Calculated properties

reaction Ru(dmbd)(CO)3(g) + 1/2 (CH3)3CNH2(g) → Ru(s) + 3/2 dmbd(g) + 3/2 CO2(g) + 1/2 HCN(g), dmbd: 2,3-dimethylbutadiene
functional: ωB97M(2) with measured sublimation enthalpies
remark: the same calculation in ωB97M-V missed its lab check
reaction enthalpy at 298 K: 1.24 eV

the reaction Rh(EtCp)(cod)(g) + 9/4 (CH3)3CNH2(g) → Rh(s) + 87/8 C2H4(g) + 9/4 HCN(g), cod: 1,5-cyclooctadiene
functional: ωB97M-V with measured sublimation enthalpies
remark: this method missed its lab check
reaction enthalpy at 298 K: 10.31 eV

the reaction MoO2(acac)2(g) + 2 O2(g) → Mo(s) + 10 CO(g) + 7 H2(g), acac: acetylacetonate
functional: ωB97M-V with measured sublimation enthalpies
remark: this method missed its lab check
reaction enthalpy at 298 K: 1.21 eV

reaction Ir(Me-amd)(CO)2(g) → Ir(s) + 1/2 CH3CHNCH3(g) + 1/2 CH3NCCH2(g) + CH2NH(g) + 2 CO(g), Me-amd: N,N'-dimethylacetamidinate
functional: CCSD(T) with measured sublimation enthalpies
reaction enthalpy at 298 K: 2.54 eV